According to AM05, a neutral Pd vacancy (site 1 of 3) in Ca2Pd4ZnSb3 (space group P-4m2) (30-atom cell) has a N(E) within ~0.4 eV of E$_F$ of 0.447 states/eV per atom. At the PBEsol level, a substitutional Sb impurity at the Ge site (Sb$_{Ge}$) in inverse Heusler Mn$_2$CoGe (1 of 8 replaced) (remark: doubtful) shows a N(E) within ~0.4 eV of E$_F$ of 0.770 states/eV per atom, an electron spin polarization in an energy window around E$_F$ of 65.94 %, a net spin magnetisation per cell of 25.01 Bohr magnetons and a largest on-site spin moment of 2.699 Bohr magnetons. At the r2SCAN+SOC level, a substitutional Mg impurity at the In site (Mg$_{In}$) (4-fold site) in In$_2$CuAu$_3$Sn$_3$ (space group P3m1) (1 of 8 replaced) shows a N(E) within ~0.4 eV of E$_F$ of 0.335 states/eV per atom. At the r2SCAN+rVV10 level, a neutral Lu-on-Fe antisite (12-fold site) in LuFe4B (space group P6/mmm) (36-atom cell) shows a N(E) within ~0.4 eV of E$_F$ of 0.519 states/eV per atom, an electron spin polarization in an energy window around E$_F$ of -28.09 %, a net spin magnetisation per cell of 47.6 Bohr magnetons and a largest on-site spin moment of 2.767 Bohr magnetons. At the PBEsol level, a substitutional Si impurity at the C site (Si$_{C}$) (next to 3 Ti and 3 V) in Ti$_5$V$_3$C$_2$N$_2$ (space group Cm) (1 of 4 replaced) shows a N(E) within ~0.4 eV of E$_F$ of 0.658 states/eV per atom. At the r2SCAN level, a neutral C interstitial (C$_{i}$) in Zr$_3$B$_4$ (space group Immm) (35 atoms/cell) shows a N(E) within ~0.4 eV of E$_F$ of 0.313 states/eV per atom. According to r2SCAN, Li substituting for Mn in MnFe4Co3 (space group R-3m) (1 in 4) has a N(E) within ~0.4 eV of E$_F$ of 0.462 states/eV per atom, an electron spin polarization in an energy window around E$_F$ of -34.57 %, a net spin magnetisation per cell of 73.39 Bohr magnetons and a largest on-site spin moment of 3.254 Bohr magnetons. At the r2SCAN level, Ag2CuSn (space group Pmmn) shows a N(E) within ~0.4 eV of E$_F$ of 0.264 states/eV per atom.